{"formula": "cubic BAs", "sg": "F-43m", "case": "interstitial Fe, charge +1, 3 unpaired electrons", "xc": "HSE06", "remark": "its small supercell probably lowers the symmetry; rough, as its electronic state depends on the k-points", "distance from Fe to As (the nearest As) [Å]": 2.43, "stretching force constant between Fe and As (the nearest As) [eV/Å²]": 5.2, "distance from Fe to As (the 2nd to 3rd nearest As) [Å]": 2.48, "stretching force constant between Fe and As (the 2nd to 3rd nearest As) [eV/Å²]": 5.7, "distance from Fe to As (the 4th to 5th nearest As) [Å]": 2.49, "stretching force constant between Fe and As (the 4th to 5th nearest As) [eV/Å²]": 4.5}